DFT results

triclinic Li$_{2}$CdSiSeS$_{2}$Te (P1, no. 1) was studied in PBEsol, where its density equals 3.832 g/cm³, its mean distance to the nearest neighbour equals 2.321 Å, its mean distance from Se to its 4 nearest neighbours equals 2.509 Å and its mean distance from S to its 4 nearest neighbours equals 2.379 Å. Within r²SCAN, monoclinic Cr$_{2}$Cu$_{2}$SbS$_{6}$ (C2/m, no. 12) is found to have a density of 3.842 g/cm³, a mean distance to the nearest neighbour of 2.254 Å, a lattice constant a of 6.316 Å, a lattice constant b of 10.91 Å, a lattice constant c of 7.166 Å and a β of the conventional cell of 107.3 °. cubic Co$_{8}$Fe$_{4}$SiGe$_{3}$ (Pm-3m, no. 221) was studied in PBEsol, where its density equals 8.796 g/cm³, its mean distance to the nearest neighbour equals 2.418 Å, its lattice constant a equals 5.621 Å, its mean distance from Si to its 8 nearest neighbours equals 2.402 Å and its mean distance from Ge to its 8 nearest neighbours equals 2.445 Å. monoclinic Hf$_{3}$Rh$_{4}$In (C2/m, no. 12) was studied in r²SCAN, where its density equals 12.90 g/cm³, its mean distance to the nearest neighbour equals 2.722 Å and its mean distance from Hf to its 8 nearest neighbours equals 2.794 Å. Within HSE06, Ba4Ca2SnGeTe8 (C2/m) is found to have a density of 5.154 g/cm³, a mean distance to the nearest neighbour of 3.255 Å, a lattice constant a of 16.34 Å, a lattice constant b of 9.411 Å, a lattice constant c of 9.454 Å and a β of the conventional cell of 125.3 °. monoclinic BiSb$_{3}$O$_{2}$S$_{4}$ (Cm, no. 8) was studied in r²SCAN, where its density equals 5.288 g/cm³, its mean distance to the nearest neighbour equals 2.322 Å, its lattice constant a equals 11.18 Å, its lattice constant b equals 4.069 Å, its lattice constant c equals 10.34 Å and its β of the conventional cell equals 101.3 °. Within r²SCAN, monoclinic Cu$_{5}$AgO$_{2}$ (Cm, no. 8) is found to have a density of 8.085 g/cm³, a mean distance to the nearest neighbour of 2.011 Å, a lattice constant a of 4.826 Å, a lattice constant b of 8.333 Å, a lattice constant c of 4.766 Å and a β of the conventional cell of 101.3 °. Within r²SCAN, Ta3W3SiGe2 (P-6) is found to have a density of 14.81 g/cm³, a mean distance to the nearest neighbour of 2.573 Å, a lattice constant a of 7.006 Å, a lattice constant c of 3.343 Å, a mean distance from Si to its 6 nearest neighbours of 2.620 Å and a mean distance from Ge to its 6 nearest neighbours of 2.600 Å. Within PBEsol, monoclinic Ta$_{4}$NbV$_{2}$ (P2$_{1}$/m, no. 11) is found to have a density of 13.36 g/cm³, a mean distance to the nearest neighbour of 2.701 Å, a lattice constant a of 6.951 Å, a lattice constant b of 4.522 Å, a lattice constant c of 7.844 Å and a β of the conventional cell of 112.1 °. Pd2Cd5In (P3m1) was studied in r²SCAN, where its density equals 9.158 g/cm³, its mean distance to the nearest neighbour equals 2.747 Å, its lattice constant a equals 4.683 Å, its lattice constant c equals 8.496 Å, its mean distance from In to its 3 nearest neighbours equals 2.909 Å and its mean distance from Cd to its 3 nearest neighbours equals 2.826 Å. Ti2AsPSe8 (C2/m) was studied in r2SCAN+D3(BJ), where its density equals 5.165 g/cm³, its mean distance to the nearest neighbour equals 2.516 Å, its lattice constant a equals 12.06 Å, its lattice constant b equals 6.949 Å, its lattice constant c equals 8.711 Å and its β of the conventional cell equals 132.8 °. triclinic Cd$_{2}$SnSe$_{2}$S$_{2}$ (P1, no. 1) was studied in HSE06, where its density equals 4.838 g/cm³, its mean distance to the nearest neighbour equals 2.489 Å, its lattice constant a equals 5.729 Å, its lattice constant b equals 5.770 Å, its lattice constant c equals 7.077 Å and its mean distance from Se to its 3 nearest neighbours equals 2.626 Å. Within PBEsol, α-BaCu$_{2}$Se$_{2}$ (remark: doubtful) is found to have a density of 6.751 g/cm³. monoclinic NdScO$_{4}$ (Cm, no. 8) was studied in PBEsol, where its density equals 5.772 g/cm³, its mean distance to the nearest neighbour equals 1.918 Å, its mean distance from Sc to its 7 nearest neighbours equals 2.214 Å and its mean distance from Nd to its 7 nearest neighbours equals 2.367 Å. Within r²SCAN, monoclinic Sr$_{3}$Al$_{2}$As$_{4}$ (C2/m, no. 12) is found to have a density of 4.169 g/cm³, a mean distance to the nearest neighbour of 2.635 Å, a lattice constant a of 14.28 Å, a lattice constant b of 4.223 Å, a β of the conventional cell of 126.5 ° and a mean distance from Al to its 4 nearest neighbours of 2.534 Å. Experimentally, Sr3Al2As4 (monoclinic, C2/c) has a density of 4.259 g/cm³ (200 K, from X-ray cell). Within r²SCAN, orthorhombic CdSnBiSb (I2$_{1}$2$_{1}$2$_{1}$, no. 24) is found to have a density of 6.387 g/cm³, a mean distance to the nearest neighbour of 2.852 Å, a lattice constant a of 6.581 Å, a lattice constant b of 6.714 Å, a lattice constant c of 13.22 Å and a mean distance from Bi to its 4 nearest neighbours of 2.916 Å. monoclinic In$_{3}$Ga$_{5}$P$_{4}$As$_{4}$ (Cm, no. 8) was studied in HSE06, where its density equals 4.912 g/cm³, its mean distance to the nearest neighbour equals 2.441 Å, its lattice constant a equals 13.34 Å, its lattice constant b equals 8.058 Å, its lattice constant c equals 9.685 Å and its β of the conventional cell equals 133.5 °. Within PBEsol, tetragonal MgZn$_{2}$HgTe$_{4}$ (I-4, no. 82) is found to have a density of 5.837 g/cm³, a mean distance to the nearest neighbour of 2.675 Å, a lattice constant a of 6.295 Å, a lattice constant c of 12.43 Å and a mean distance from Zn to its 4 nearest neighbours of 2.633 Å. monoclinic VWBC (Pm, no. 6) was studied in r²SCAN, where its density equals 11.42 g/cm³, its mean distance to the nearest neighbour equals 2.022 Å, its mean distance from B to its 2 nearest neighbours equals 1.788 Å and its mean distance from C to its 2 nearest neighbours equals 1.788 Å. Within HSE06, monoclinic Ba$_{4}$Zn$_{2}$BiSb$_{3}$ (Cm, no. 8) is found to have a density of 5.615 g/cm³, a mean distance to the nearest neighbour of 3.082 Å, a lattice constant a of 18.04 Å, a lattice constant b of 4.809 Å, a lattice constant c of 8.552 Å and a β of the conventional cell of 90.25 °. trigonal Na$_{3}$Li$_{3}$Zn$_{2}$NiO$_{6}$ (P31m, no. 157) was studied in r²SCAN, where its density equals 3.896 g/cm³, its mean distance to the nearest neighbour equals 2.035 Å, its lattice constant a equals 5.683 Å, its lattice constant c equals 5.719 Å, its mean distance from Zn to its 4 nearest neighbours equals 1.994 Å and its mean distance from Ni to its 4 nearest neighbours equals 1.986 Å. Within r²SCAN, orthorhombic Cs$_{2}$K$_{2}$Ta$_{3}$BiO$_{12}$ (Fmmm, no. 69) is found to have a density of 7.772 g/cm³, a mean distance to the nearest neighbour of 2.185 Å, a lattice constant a of 8.184 Å, a lattice constant b of 11.56 Å, a lattice constant c of 11.63 Å and a mean distance from K to its 12 nearest neighbours of 2.872 Å. Within r²SCAN, hexagonal BaCaRh$_{6}$Ge$_{4}$ (P6/mmm, no. 191) is found to have a density of 8.485 g/cm³, a mean distance to the nearest neighbour of 2.618 Å, a lattice constant a of 5.761 Å, a lattice constant c of 7.391 Å, a mean distance from Ba to its 20 nearest neighbours of 3.428 Å and a mean distance from Ca to its 20 nearest neighbours of 3.413 Å. Within HSE06, monoclinic BaSr$_{3}$Cu$_{2}$Si$_{4}$O$_{14}$ (Cm, no. 8) is found to have a density of 4.188 g/cm³, a mean distance to the nearest neighbour of 1.805 Å, a lattice constant a of 11.64 Å, a lattice constant b of 11.48 Å, a lattice constant c of 5.125 Å and a β of the conventional cell of 90.61 °.